DFT results

[r2SCAN+rVV10] Mn2Cu5GaAs2 (space group I4/mmm): maximum on-site magnetic moment = 3.84 μB, Js = 0.00 T, magnitude of the spin polarization at the Fermi level = 0.0 %, FM stabilisation energy against the most favourable competing order = -118.1 meV per magnetic atom
[DFT-PBE] ReMn5H3 (space group P31m): maximum on-site magnetic moment = 0.81 μB, Js = 0.02 T, magnitude of the spin polarization at the Fermi level = 7 %
[r2SCAN+U] VClF2 (space group #9): maximum on-site magnetic moment = 1.54 μB, Js = 0.38 T, FM stabilisation energy against the most favourable competing order = 9 meV per magnetic atom
[DFT-r2SCAN] lutetium technetium oxide (Lu2TcO5) (space group #12): maximum on-site magnetic moment = 1.12 μB, Js = 0.23 T
[DFT-r2SCAN] GdPtCu3Zn intermetallic (space group #187): maximum on-site magnetic moment = 7.07 μB, Js = 0.00 T, magnitude of the spin polarization at the Fermi level = 0.0 %, FM stabilisation energy against the most favourable competing order = -2 meV per magnetic atom
[DFT-r2SCAN] Ni7Cu (space group P4/mmm): maximum on-site magnetic moment = 0.87 μB, Js = 0.65 T, magnitude of the spin polarization at the Fermi level = 69 %, FM stabilisation energy against the most favourable competing order = 100 meV per magnetic atom
[r2SCAN+rVV10] iron ruthenium silicide (FeRuSi) (space group #156): maximum on-site magnetic moment = 3.03 μB, Js = 0.00 T, magnitude of the spin polarization at the Fermi level = 0.0 %, FM stabilisation energy against the most favourable competing order = -60 meV per magnetic atom
[DFT-r2SCAN] ThMn2Ga2 intermetallic (space group #139): maximum on-site magnetic moment = 3.71 μB, Js = 0.00 T, magnitude of the spin polarization at the Fermi level = 0.0 %, FM stabilisation energy against the most favourable competing order = -161 meV per magnetic atom
[r2SCAN+U] iron oxide (Fe4O5) (space group #63) (remark: the magnetic order is undecided): maximum on-site magnetic moment = 3.89 μB
[DFT-r2SCAN] FeSrO2F (space group #123): maximum on-site magnetic moment = 3.77 μB, Js = 0.00 T, FM stabilisation energy against the most favourable competing order = -196 meV per magnetic atom
[DFT-r2SCAN] GaCa6SiN2 (space group #225): maximum on-site magnetic moment = 0.77 μB, Js = 0.00 T, FM stabilisation energy against the most favourable competing order = -125.3 meV per magnetic atom
[DFT-r2SCAN] cesium nickel oxide (Cs2NiO3) (space group #12): maximum on-site magnetic moment = 1.86 μB, Js = 0.00 T, FM stabilisation energy against the most favourable competing order = -5.1 meV per magnetic atom